Computed values

At the r²SCAN+rVV10 level, orthorhombic Mo₂SBr₂ (No. 63) shows an in-plane electron mass of 0.94 m0, an electron DOS mass m_de of 2.6 m0, a CB effective density of states at 300 K of 1e+20 per cm³, an energy difference between the first and second conduction bands of 0.10 eV, a m_h of 0.67 m0 and a hole effective mass parallel to the layers of 0.45 m0.
According to r²SCAN+rVV10, C8H20Br4N2Pb (P21/c) has an in-plane electron mass of 0.30 m0, an electron DOS mass m_de of 2.1 m0, a CB effective density of states at 300 K of 7.5e+19 per cm³, an energy difference between the first and second conduction bands of 0.00 eV, a m_h of 0.50 m0 and a hole effective mass parallel to the layers of 0.33 m0.